{"formula": "InGaZnO₄ (amorphous, low density, 4.75 g/cm³)", "case": "O atom (bonded to 2 In and 1 Zn; 3.32 Å from the defect) at interstitial H (charge -1; as H on metal; nearest metals In at 1.8 Å, Ga at 2.7 Å, Zn at 2.8 Å, Ga at 3.1 Å and In at 3.3 Å)", "xc": "r2SCAN", "remark": "not checked against measurements; a learned potential made the glass; usually not the lowest form at this charge; without the cell's charged background, about 0.2 eV higher per unit of positive charge; with the core hole its sign may differ", "initial-state O 1s core-level shift (CLS) from the mean O binding energy in the defect-free film [eV]": -0.37, "O 1s binding energy shift in the initial-state approximation, relative to the same atom without the defect [eV]": 0.05}